According to r2SCAN meta-GGA, Sn at the Σ13 (431)[-111] STGB in bcc Mo (substitutional at a Mo site 2.9 Å from the GB plane, one solute per 1.01 nm²) (remark: this method missed its lab check) has an E_seg vs. substitutional solute in bulk Mo (E_seg < 0: segregation favored) of -0.03 eV.